DFT results

| Crystal | Symmetry | Theory | Mean atomic volume [Å³/atom] |
|---|---|---|---|
| Ta2SiGe | P2/m | r2SCAN | 16.2 |
| Hf2ZrCN2 | I4mm | PET-OMat-S (machine-learned potential) | 12.1 |